Formula  Space group  Case  Theory  Density of states within about 0.2 eV of the Fermi level [states/eV per atom]  Mean Fermi velocity [10⁵ m/s]
AuCuAl  P3m1  at 9 GPa  GGA-PBEsol  0.286  9.010